DFT results

compound	symmetry	method	mean atomic volume [Å^3/atom]
AlBNAs	Cm, No. 8	r2SCAN+rVV10	14